{"formula": "ordered Sr0.5Ca0.5RhGe", "sg": "P4mm, no. 99", "case": "Cd substituting for Ca, 1 in 4", "xc": "r2SCAN+D3(BJ)-ATM+SOC", "density of states within about 0.4 eV of the Fermi level [states/eV per atom]": 0.494}
{"formula": "intermetallic Ru2CoAl3", "sg": "P4/nmm, no. 129", "case": "neutral Ru-on-Al antisite defect (8-fold site), 24-atom cell", "xc": "HSE", "density of states within about 0.4 eV of the Fermi level [states/eV per atom]": 0.378, "spin polarisation near the Fermi level [%]": -5.27, "largest spin moment on one atom [μB]": 1.454}
{"formula": "ZrGe", "sg": "Pnma", "case": "Ga substituting for Ge, 1 in 16", "xc": "HSE", "density of states within about 0.4 eV of the Fermi level [states/eV per atom]": 0.270}
{"formula": "intermetallic Pt5Ag3", "sg": "C2/m, no. 12", "case": "Cu substituting for Ag (site 1 of 2), 1 in 9", "xc": "optB86b-vdW", "density of states within about 0.4 eV of the Fermi level [states/eV per atom]": 0.945}